First-principles data

## YSc3Al4Pb4 [Cm]
SevenNet-0 (machine-learned potential) results
volume: 23 Å³ per atom

## AuPd<sub>3</sub> [No. 139], under 2 GPa
DFT-r2SCAN results
change in volume: -1.098 %